clean (110) surface of molybdenum, MoO2Cl2 adsorbed on a full inhibitor layer of trimethoxy(propyl)silane (bound by Si(nPr)(OMe)3 → SiC5H13O2* + CH2O* + ½ H2; 2.0 per nm²), in-plane cell area 1.54 nm²
functional: optB88-vdW//r2SCAN+rVV10
remark: not checked against measurements; it binds more strongly between the inhibitors; the adsorbed precursor is ionized, so this holds only at about one per cell
E_ads of the molecule (negative = bound): -1.18 eV